Calculations on Cd substituting for In (site 7 of 7) in In$_{7}$AsSb$_{6}$ [Cm, No. 8] (1 in 21) with DFT (LDA) yield a density of states within about 0.4 eV of the Fermi level of 0.147 states/eV per atom.
Calculations on the (101) Nb$_{4}$BSi surface [P4/mcc, No. 124] (3.8 Å film) with DFT-HSE06 yield a calculated band gap of 0.00 eV.